When Rb3Ni2ZnF9 (No. 123) is calculated with PBE+U, the formation enthalpy is -2.69 eV atom⁻¹.

We ran r2SCAN on TlBiMo2O6 (Pmm2) and found that its formation enthalpy is -1.61 eV atom⁻¹.

When Ta2NbC3 (No. 139) is calculated with AM05 (remark: doubtful: it includes the strain energy of another functional's geometry), the formation enthalpy is -0.70 eV atom⁻¹.

We ran LAK on ordered AlAs0.5P0.5 (No. 216) (remark: doubtful: it includes the strain energy of another functional's geometry) and found that its formation enthalpy is -0.66 eV atom⁻¹.

We ran r2SCAN on Ge6SSe3Te2 (C2/m) and found that its formation enthalpy is -0.07 eV atom⁻¹.

We ran RPBE on ordered In1.5Al0.5O3 (No. 148) (R3 order with 12% unlike pairs) (remark: doubtful: it includes the strain energy of another functional's geometry) and found that its formation enthalpy is -1.66 eV atom⁻¹.

We ran r²SCAN+D3(BJ) on CuP2SbSe6 (C2) and found that its formation enthalpy is -0.16 eV atom⁻¹.

We ran r2SCAN on TiTaNb2N4 (No. 156) and found that its formation enthalpy is -1.44 eV atom⁻¹.

We ran SCAN on B3AlP2As2 (No. 8) (remark: doubtful: it includes the strain energy of another functional's geometry) and found that its formation enthalpy is -0.17 eV atom⁻¹.

We ran SCAN on V2O2Te (No. 109) (remark: doubtful: it includes the strain energy of another functional's geometry) and found that its formation enthalpy is -1.61 eV atom⁻¹.

When InSn (No. 221) is calculated with revPBE (remark: doubtful: it includes the strain energy of another functional's geometry), the formation enthalpy is 0.09 eV atom⁻¹.

When Pd3Au3In2 (No. 166) is calculated with rev-vdW-DF2 (remark: doubtful: it includes the strain energy of another functional's geometry), the formation enthalpy is -0.26 eV atom⁻¹.